Computed values

RPBE//rev-vdW-DF2 gives the reaction Si2H6* → SiH3SiH2* + H* on Ir(111) precovered with 2.5 Me-amd per nm² (1.61 nm² cell, Me-amd: N,N'-dimethylacetamidinate) (remark: the saddle is mainly another motion than the bond's breaking; further bonds break past the saddle) an energy of the activated complex relative to the reactant in the gas phase of 1.04 eV.
r2SCAN+rVV10//rev-vdW-DF2 gives the reaction Ru(acac)2(CO)2* → Ru(CH3C(O)CHC(CH2)O)(acac)(CO)2* + H* on Ru(0001) precovered with 3.8 NH per nm² (1.59 nm² cell, acac: acetylacetonate) (remark: the same calculation in rev-vdW-DF2 missed its lab check on clean surfaces' barriers; any barrier to entering the layer is left out) an energy of the activated complex relative to the reactant in the gas phase of -2.85 eV.
r2SCAN+rVV10//rev-vdW-DF2 predicts that the reaction MoO2F2* → MoOF2* + O* on Mo(110) precovered with 10.7 F per nm² (1.12 nm² cell) (remark: the same calculation in rev-vdW-DF2 missed its lab check on clean surfaces' barriers; the layer has a lower arrangement that the search missed; the layer rearranges into a higher form than its reference, and a lower one may exist; only an estimate, as no saddle converged) has an energy of the activated complex relative to the reactant in the gas phase of -3.39 eV.
optB88-vdW//rev-vdW-DF2 predicts that H2O2* dissociation to 2 OH* on the Rh(111) surface covered with 9.9 CO per nm² (1.01 nm² cell) (remark: the same calculation in rev-vdW-DF2 missed its lab check on clean surfaces' barriers; any barrier to entering the layer is left out) has an energy of the activated complex relative to the reactant in the gas phase of -0.59 eV.